Calculations on zirconium on the silicon site near the interface of o-Hf0.5Zr0.5O2(100) on a-SiO2 (interface 1, depth 1.5 Å into a-SiO2, 4 oxygen neighbors) with TASK (remark: one site in one model; shallow levels aren't counted) yield a lowest-formation-energy charge state at the VBM of orthorhombic Hf0.5Zr0.5O2 of 0.00 e and a preferred charge state with E_F at the bottom of the conduction band of orthorhombic Hf0.5Zr0.5O2 of -1 e.